{"formula": "HfZr2Zn3", "sg": "P4/mmm", "xc": "r²SCAN+rVV10", "mean atomic volume [Å^3/atom]": 17.9}